compound	symmetry	theory	result
monoclinic RbCuIrBr6	No. 5	DFT-HSE06	sizes of the largest moments within atomic spheres (Cu) 0.61 μB
Na3Fe2(PO4)3	C2/c	r2SCAN+U	nearest neighbours (P–O) 1.53 Å; nearest neighbours (Fe–O) 1.91 Å; nearest neighbours (Na–O) 2.37 Å